| compound | symmetry | functional | result |
|---|---|---|---|
| RhIrSb6 | C2/m | DFT-HSE06 | calculated minimum direct band gap 0.17 eV; calculated Eg (with SOC) 0.17 eV |
| MgSi16O32 | P2/m | DFT-HSE06 | calculated minimum direct band gap 3.30 eV |